Formula, Symmetry, Theory, Result
Rb2Se, Pnma, r2SCAN+rVV10 shifted to the HSE06 gap, refractive index in the long-wavelength limit 1.91; high-frequency dielectric constant 3.66; index of refraction n for 589 nm light 2.02; long-wavelength birefringence 0.019; Δn at 589 nm 0.025; direct absorption edge (α = 1 μm⁻¹) 2.93 eV
Cs2RbH3, I4/mmm, r2SCAN+rVV10 shifted to the HSE06 gap, refractive index in the long-wavelength limit 1.68; high-frequency dielectric constant 2.82; index of refraction n for 589 nm light 1.74; long-wavelength birefringence 0.004; Δn at 589 nm 0.005; Abbe number 15